Calculated properties

2H-WS₂ (space group P6₃/mmc, no. 194), substitutional antimony on the sulfur site (Sb_S) by DD-RSH-CAM => distance from the Sb atom to its nearest neighbour, W (charge 0) 2.71 Å, displacement of the Sb atom from the lattice site (charge 0) 0.39 Å
2H-WSe₂, substitutional antimony on the selenium site (Sb_Se) by DD-RSH-CAM => distance from the Sb atom to its nearest neighbour, W (charge 0) 2.71 Å, displacement of the Sb atom from the lattice site (charge 0) 0.28 Å